First-principles data

Calculations on (benzene)(1,3-cyclohexadiene)ruthenium adsorbed on 4H-SiC(0001), with one OH on each top Si atom (coverage 1.02 per nm², intact) with r2SCAN+rVV10 (remark: not checked against measurements; an idealized termination) yield an adsorption energy (negative if bound) of -0.62 eV.
Calculations on CF2 adsorption on Si(100)-2×1 with a single Cl on each atom of every dimer (molecularly adsorbed at 0.85 per nm²) with rev-vdW-DF2//r2SCAN+rVV10 (remark: not checked against measurements; at best metastable, as a reacted form is lower in r2SCAN+rVV10) yield an adsorption energy (negative if bound) of -0.11 eV.